formula; symmetry; case; theory; remark; result
K₂MgFeF₆; C2/m; -; PBE; -; bulk modulus B_0 53 GPa
SnWO₅; Pm; uniaxial strain ε = +1.2% along [001]; HSE06@PBE; -; calculated lowest direct band-gap energy E_dir 2.656 eV
Ta2S5; C2/m; -; RPBE; -; bulk modulus B_0 29 GPa
beta-Mg3As2; P-3m1; -; PBE; doubtful: the k-points may have missed a band edge, or a crossing of bands; electron effective mass m* 0.08 m_e